DFT results

Crystal	Symmetry	Case	Theory	Remark	Result
AlCl/Cu(111) adsorption system	-	-	detailed balance with unit sticking on optB88-vdW//rev-vdW-DF2	the same calculation in rev-vdW-DF2 missed its lab check on binding energies	common logarithm of the desorption rate coefficient k_des in s⁻¹ at 200 °C -6.0; common logarithm of the desorption rate coefficient k_des in s⁻¹ at 300 °C -2.3; common logarithm of the desorption rate coefficient k_des in s⁻¹ at 400 °C 0.3
Si	Fd-3m, no. 227	periodically ordered alloy containing 1 Bi_Si per 16 Si lattice sites, neutral Si15Bi cell of symmetry F-43m, in tension along [111], other stresses relaxed	r2SCAN	-	tensile stress (true) at 15% extension 15.7 GPa; tensile stress (true) at 16% extension 15.7 GPa; tensile stress (true) at 17.5% extension 15.7 GPa; tensile stress (true) at 20% extension 14.9 GPa
B-Ta₂O₅	-	Ta-site Pt (Pt_Ta)	DD-RSH-CAM	-	no-phonon line energy for electron trapping by the defect in charge state 0 3.40 eV; E_rel (e⁻ capture at q = 0) 1.49 eV; average phonon energy ⟨ħω⟩ for electron trapping at a defect of charge 0 49 meV; lower bound on the electron–phonon coupling strength (Huang–Rhys S) for electron capture at defect charge 0 30.7; classical nonradiative multiphonon (NMP) barrier for electron capture in charge state 0 0.61 eV; emission peak energy for radiative electron capture in charge state 0 1.91 eV
Cl_O substitution in the TaN(001)/amorphous Al₂O₃/TaN(001) sandwich containing 4.8 extra O per nm²	-	2.0 Å from the electrode's outer plane at interface 1, at a site bonded to 2 Al + 1 Ta, 8.0×10¹³ per cm²	HSE06	one site in one model	ΔN_Bader of the electrode due to the defect (positive for electrons gained) 0.46; Bader charge of the Cl atom -0.80 e